Calculated properties

With RPBE on r2SCAN+rVV10 geometries, we obtain for one In atom on an ideal, vacancy-free GaSe ML membrane (freestanding) (remark: the same calculation in r2SCAN+rVV10 missed its lab check) an E_sheet + E_free atom − E_sheet+atom at the most stable site of 0.43 eV and a ΔE_TS for atom permeation, referenced to the gas-phase atom of 2.22 eV.

Calculations on isolated Au atom on substrate-free 1H-WSe2 single layer with a through-thickness Se divacancy, one Se atom missing from each face at the same lateral site with rev-vdW-DF2 on r2SCAN+rVV10 geometries (remark: the same calculation in r2SCAN+rVV10 missed its lab check) yield an E_sheet + E_free atom − E_sheet+atom at the most stable site of 2.50 eV, a ΔE_TS for atom permeation, referenced to the gas-phase atom of -0.16 eV, a most favourable site energy, adatom on the perfect sheet taken as zero of -1.64 eV and a ΔE_TS for passing through the sheet (ref. adatom on pristine sheet) of 0.70 eV.

With rev-vdW-DF2 on r2SCAN+rVV10 geometries, we obtain for one Rh atom on free-standing pristine monolayer 1H-MoS2, at 4% biaxial tension (remark: the same calculation in r2SCAN+rVV10 missed its lab check) an E_sheet + E_free atom − E_sheet+atom at the most stable site of 3.56 eV and a ΔE_TS for atom permeation, referenced to the gas-phase atom of -1.61 eV.

With RPBE on r2SCAN+rVV10 geometries, we obtain for one Pd atom on free-standing monolayer 1H-MoSe2 with a vacancy of one Mo and all its six Se neighbours (remark: the same calculation in r2SCAN+rVV10 missed its lab check; includes a lasting relaxation of the sheet; the empty opening is metastable) an E_sheet + E_free atom − E_sheet+atom at the most stable site of 4.19 eV, a ΔE_TS for atom permeation, referenced to the gas-phase atom of -3.74 eV, a most favourable site energy, adatom on the perfect sheet taken as zero of -2.81 eV and a ΔE_TS for passing through the sheet (ref. adatom on pristine sheet) of -2.35 eV.

Calculations on single Zn atom on free-standing monolayer 1H-WS2 with a V_WS3 vacancy complex (one W and three neighbouring S, cut from the upper face) with RPBE on r2SCAN+rVV10 geometries (remark: the same calculation in r2SCAN+rVV10 missed its lab check) yield an E_sheet + E_free atom − E_sheet+atom at the most stable site of 0.69 eV, a ΔE_TS for atom permeation, referenced to the gas-phase atom of -0.55 eV, a most favourable site energy, adatom on the perfect sheet taken as zero of -0.82 eV and a ΔE_TS for passing through the sheet (ref. adatom on pristine sheet) of -0.67 eV.

Calculations on single Pt atom on freestanding monolayer 1H-MoS2 with a V_Mo defect with rev-vdW-DF2 on r2SCAN+rVV10 geometries (remark: the same calculation in r2SCAN+rVV10 missed its lab check) yield an E_sheet + E_free atom − E_sheet+atom at the most stable site of 8.16 eV, a ΔE_TS for atom permeation, referenced to the gas-phase atom of -7.50 eV, a most favourable site energy, adatom on the perfect sheet taken as zero of -5.08 eV and a ΔE_TS for passing through the sheet (ref. adatom on pristine sheet) of -4.41 eV.

Calculations on single Cr atom on free-standing pristine h-BN monolayer with rev-vdW-DF2 on r2SCAN+rVV10 geometries (remark: the same calculation in r2SCAN+rVV10 missed its lab check) yield an E_sheet + E_free atom − E_sheet+atom at the most stable site of 0.24 eV and a ΔE_TS for atom permeation, referenced to the gas-phase atom of 5.39 eV.

Calculations on Sn adatom on free-standing single-layer 1H-MoS2 containing three empty S columns about one ring with RPBE on r2SCAN+rVV10 geometries (remark: the same calculation in r2SCAN+rVV10 missed its lab check) yield an E_sheet + E_free atom − E_sheet+atom at the most stable site of 3.96 eV, a ΔE_TS for atom permeation, referenced to the gas-phase atom of -1.19 eV, a most favourable site energy, adatom on the perfect sheet taken as zero of -3.33 eV and a ΔE_TS for passing through the sheet (ref. adatom on pristine sheet) of -0.55 eV.

Calculations on one Cd atom on free-standing graphene with a divacancy with HSE06+rVV10 on r2SCAN+rVV10 geometries (remark: the same calculation in r2SCAN+rVV10 missed its lab check) yield an E_sheet + E_free atom − E_sheet+atom at the most stable site of 1.29 eV, a ΔE_TS for atom permeation, referenced to the gas-phase atom of 0.93 eV, a most favourable site energy, adatom on the perfect sheet taken as zero of -1.11 eV and a ΔE_TS for passing through the sheet (ref. adatom on pristine sheet) of 1.11 eV.

Calculations on the O-O pair (O off-centre on a vacant Ni site) in NiAl [Pm-3m] (CsCl type structure, 108-site supercell, 2.36 Å apart, on lattice sites 2.86 Å apart, sharing 2 host neighbours, one O beside 4 Al, one O beside 4 Al and 1 Ni) with PBEsol on rescaled r2SCAN geometries (remark: not checked against measurements; may include binding to the vacancy beside O; the interaction reaches far, so further shells and periodic images may matter) yield a binding energy E_b (positive values indicate an attractive interaction) of 0.700 eV.

Calculations on one Bi atom on free-standing monolayer 1H-WS2 with two S vacancies, one in each face and as close as they can be with HSE06+rVV10 on r2SCAN+rVV10 geometries (remark: the same calculation in r2SCAN+rVV10 missed its lab check; a lower state that displaces an atom of the sheet isn't counted) yield an E_sheet + E_free atom − E_sheet+atom at the most stable site of 2.74 eV and a most favourable site energy, adatom on the perfect sheet taken as zero of -2.42 eV.

Calculations on the W-F pair (W on Cu's site and F on Cu's site) in Cu [Fm-3m, #225] (2.07 Å pair in a 108-site cell, parent sites 2.53 Å apart, 4 host atoms common to both first shells) with PBEsol on rescaled r2SCAN geometries (remark: the same calculation in r2SCAN missed its lab check on indium's pairs in Cu and Ag) yield a binding energy E_b (positive values indicate an attractive interaction) of 0.202 eV.

With r2SCAN+rVV10, we obtain for single Pb atom on freestanding graphene with a H-terminated four-atom hole (one C and its three neighbours), one H on each of 6 rim atoms (remark: this method missed its lab check) an E_sheet + E_free atom − E_sheet+atom at the most stable site of 1.28 eV, a ΔE_TS for atom permeation, referenced to the gas-phase atom of 0.41 eV, a formation energy at the most stable site, referenced to bulk Pb of 1.83 eV, an E_TS for penetration vs. bulk Pb of 3.51 eV, a most favourable site energy, adatom on the perfect sheet taken as zero of -0.80 eV and a ΔE_TS for passing through the sheet (ref. adatom on pristine sheet) of 0.88 eV.

Calculations on one Ti atom on an ideal, vacancy-free InSe ML membrane (freestanding) with r2SCAN+rVV10 (remark: this method missed its lab check; a lower state that displaces an atom of the sheet isn't counted) yield an E_sheet + E_free atom − E_sheet+atom at the most stable site of 2.59 eV and a formation energy at the most stable site, referenced to bulk Ti of 2.29 eV.

With RPBE on r2SCAN+rVV10 geometries, we obtain for one calcium atom on free-standing graphene with a double vacancy whose 4 edge atoms are replaced by nitrogen (remark: the same calculation in r2SCAN+rVV10 missed its lab check) an E_sheet + E_free atom − E_sheet+atom at the most stable site of 5.32 eV, a ΔE_TS for atom permeation, referenced to the gas-phase atom of -3.30 eV, a most favourable site energy, adatom on the perfect sheet taken as zero of -4.97 eV and a ΔE_TS for passing through the sheet (ref. adatom on pristine sheet) of -2.94 eV.

Calculations on one Mo atom on free-standing monolayer 1H-MoS2 with one Mo vacancy with RPBE on r2SCAN+rVV10 geometries (remark: the same calculation in r2SCAN+rVV10 missed its lab check) yield an E_sheet + E_free atom − E_sheet+atom at the most stable site of 12.63 eV and a most favourable site energy, adatom on the perfect sheet taken as zero of -11.81 eV.

Calculations on Sn adatom on free-standing N-doped monovacancy graphene, with the 3 atoms around the C vacancy replaced by N with rev-vdW-DF2 on r2SCAN+rVV10 geometries (remark: the same calculation in r2SCAN+rVV10 missed its lab check) yield an E_sheet + E_free atom − E_sheet+atom at the most stable site of 4.50 eV, a ΔE_TS for atom permeation, referenced to the gas-phase atom of 1.04 eV, a most favourable site energy, adatom on the perfect sheet taken as zero of -4.02 eV and a ΔE_TS for passing through the sheet (ref. adatom on pristine sheet) of 1.51 eV.

Calculations on single Bi atom on free-standing monolayer 1H-MoSe2 with a V_MoSe3 vacancy complex (one Mo and three neighbouring Se, cut from the upper face) with HSE06+rVV10 on r2SCAN+rVV10 geometries (remark: the same calculation in r2SCAN+rVV10 missed its lab check) yield an E_sheet + E_free atom − E_sheet+atom at the most stable site of 3.03 eV, a ΔE_TS for atom permeation, referenced to the gas-phase atom of -1.81 eV, a most favourable site energy, adatom on the perfect sheet taken as zero of -2.64 eV and a ΔE_TS for passing through the sheet (ref. adatom on pristine sheet) of -1.42 eV.

Calculations on Mo adatom on a free-standing 1H-MoSe2 monolayer containing a single top-layer Se vacancy with r2SCAN+rVV10 (remark: this method missed its lab check) yield an E_sheet + E_free atom − E_sheet+atom at the most stable site of 3.76 eV, a formation energy at the most stable site, referenced to bulk Mo of 2.23 eV and a most favourable site energy, adatom on the perfect sheet taken as zero of -2.79 eV.

With r2SCAN+rVV10, we obtain for Au/GaSe monolayer with one upper-face Se monovacancy (one Au atom, no substrate) (remark: this method missed its lab check) an E_sheet + E_free atom − E_sheet+atom at the most stable site of 3.72 eV, a formation energy at the most stable site, referenced to bulk Au of 0.09 eV and a most favourable site energy, adatom on the perfect sheet taken as zero of -2.80 eV.

Calculations on single Ru atom on S-deficient freestanding monolayer 1T-TiS2, one S atom removed from the top surface with r2SCAN+rVV10 (remark: this method missed its lab check; a lower state that displaces an atom of the sheet isn't counted) yield an E_sheet + E_free atom − E_sheet+atom at the most stable site of 4.93 eV, a formation energy at the most stable site, referenced to bulk Ru of 1.74 eV and a most favourable site energy, adatom on the perfect sheet taken as zero of 0.03 eV.

Calculations on single Nb adatom on a free-standing pristine 1T-HfS2 monolayer with HSE06+rVV10 on r2SCAN+rVV10 geometries (remark: the same calculation in r2SCAN+rVV10 missed its lab check; may not be converged) yield an E_sheet + E_free atom − E_sheet+atom at the most stable site of 4.51 eV and a ΔE_TS for atom permeation, referenced to the gas-phase atom of -1.33 eV.

Calculations on one Sn atom on free-standing pristine monolayer 1T-PtSe2 with r2SCAN+rVV10 (remark: this method missed its lab check; may not be converged) yield an E_sheet + E_free atom − E_sheet+atom at the most stable site of 2.32 eV, a ΔE_TS for atom permeation, referenced to the gas-phase atom of -0.07 eV, a formation energy at the most stable site, referenced to bulk Sn of 1.07 eV and an E_TS for penetration vs. bulk Sn of 3.32 eV.

Calculations on one Mn atom on free-standing pristine hexagonal bilayer SiO2 with RPBE on r2SCAN+rVV10 geometries (remark: the same calculation in r2SCAN+rVV10 missed its lab check) yield an E_sheet + E_free atom − E_sheet+atom at the most stable site of -0.06 eV and a ΔE_TS for atom permeation, referenced to the gas-phase atom of 1.67 eV.